Computed values

Task: estimate the G0W0@r2SCAN result for rock-salt BaO (space group Fm-3m) (start: r²SCAN).
Answer: min. Eg^dir (G0W0, r2SCAN start) 3.85 eV and difference between the direct and fundamental band gaps (G0W0 from r2SCAN) 0.00 eV
In the lab, it shows a smallest direct gap of 3.98 eV (NaCl type, single crystal, 2 K, direct gap at X point).

Task: estimate the DFT (r2SCAN) result for LiPr2OsO6 (space group P21/c).
Answer: heat of formation -2.65 eV atom⁻¹

Q: What does DFT (r2SCAN) give for BaMn6O12 (space group C2/m)?
A: The maximum on-site magnetic moment is 3.15 μ_B, the spontaneous magnetization is 0.00 T and the FM stabilisation energy against the most favourable competing order is -33 meV per magnetic atom.

Q: What does r2SCAN+rVV10, with independent particles give for La3Sb5Zr (space group P63/mcm)?
A: The extinction coefficient k of the film at 193 nm is 2.33, the optical constant n of the film at a wavelength of 193 nm is 1.18 and the film thickness required to reach an optical density of 3 at 193 nm is 48 nm.